DFT (r2SCAN) gives Co_Ga in indium gallium zinc oxide in P2/m (cation-ordered cell, minimum-energy defect configuration for every charge state) (remark: the supercell may bias an open shell's anisotropy; not checked against measurements) a lowest principal value of the elastic dipole (positive if it expands the crystal) (charge 0) of -0.6 eV, a middle principal value of the elastic dipole (positive if it expands the crystal) (charge 0) of 0.4 eV and a highest principal value of the elastic dipole (positive if it expands the crystal) (charge 0) of 1.0 eV.